According to optB86b-vdW, SrCd5 [P6/mmm] has an atomic volume of 25.1 Å³ per atom.